{"compound": "hydroxylated hexagonal La2O3(0001), with 10.0 OH per nm²", "system": "reaction O-H* + AlMe3 → O-AlMe2* + CH4 (first ligand exchange), 1.20 nm² cell", "method": "r2SCAN+rVV10", "remark": "other bonds change too", "Al–O distance for the bond formed in the reaction, in the product [Å]": 1.76}